DFT results

m-Hf0.5Zr0.5O2 (111) slab in vacuum (P21/c, 6 cation layers), Hf and Zr in alternate planes, bare, doped with 1 Sr for Hf and 1 O vacancy per 49 Å² cell, dopants in the outermost cation layer | one-shot HSE06 on r²SCAN+rVV10 orbitals and geometries (remark: not checked against measurements) | solution energy (taking up rock-salt SrO and giving off monoclinic HfO2) -0.713 eV per Sr
m-ZrO2 (-111) slab in vacuum (P21/c, 6 cation layers), with 2 H2O taken up on each face, doped with 1 Sr for Zr and 1 O vacancy per 44 Å² cell, dopants in the second cation layer | r²SCAN+rVV10 (remark: not checked against measurements) | solution energy (taking up rock-salt SrO and giving off monoclinic ZrO2) 1.303 eV per Sr
a free-standing (0001) film of 6 cation layers cut from hexagonal (P-3m1) La2O3, indexed on a 3.9 × 3.9 × 6.1 Å cell, 2×2 cell, bare, doped with 2 Sr for La and 1 O vacancy per 53 Å² cell, dopants in the outermost cation layer | r²SCAN+rVV10 (remark: not checked against measurements) | solution energy (taking up rock-salt SrO and giving off hexagonal La2O3) 0.487 eV per Sr | change on doping in the vacuum-level step (face near the dopants minus far face) -0.24 eV